Calculated properties

Task: estimate the r2SCAN result for InB$_{4}$O$_{7}$ (Pmn2$_{1}$, No. 31) (calculated at 600 K).
Answer: frequency at which the normalised accumulated lattice thermal conductivity for 100 nm crystallites reaches 50% 295 cm⁻¹ and frequency at which the normalised accumulated lattice thermal conductivity for 100 nm crystallites reaches 90% 690 cm⁻¹